[r²SCAN] ordered Ba₀.₅Sr₁.₅PBr (Cm, monoclinic): density ρ = 3.87 g/cm^3, cohesive energy = 3.93 eV/atom
[PBE+U] Cs1 Fe1 O2 (I4̄2d, tetragonal): density ρ = 4.81 g/cm^3
[r²SCAN] Y₂WO₆ (yttrium oxytungstate) (Cm, monoclinic): density ρ = 7.12 g/cm^3, cohesive energy = 6.84 eV/atom; vs expt.: Y2WO6 (P21/m): density 6630 kg/m³
[r²SCAN+rVV10] Si2O3ClF (P1): density ρ = 2.03 g/cm^3, E_hull (compound itself excluded from the hull) = 28 meV/atom, cohesive energy = 5.72 eV/atom
[r²SCAN+rVV10] ordered Rb₁.₅Na₀.₅O (Ibam, orthorhombic): density ρ = 3.60 g/cm^3, E_hull (compound itself excluded from the hull) = 76 meV/atom, cohesive energy = 2.67 eV/atom
[r²SCAN+rVV10] BaPd2Ga (Pmmn): density ρ = 7.51 g/cm^3, cohesive energy = 4.25 eV/atom, total DOS at the Fermi energy = 0.325 per eV per atom
[r²SCAN] Gd2 O7 Os1 (Pmma, orthorhombic): density ρ = 6.34 g/cm^3, E_hull (compound itself excluded from the hull) = 20 meV/atom, cohesive energy = 5.97 eV/atom
[r²SCAN] Na2Cu7S8 (R-3m): density ρ = 4.30 g/cm^3, E_hull (compound itself excluded from the hull) = 15 meV/atom, cohesive energy = 3.59 eV/atom, total DOS at the Fermi energy = 0.41 per eV per atom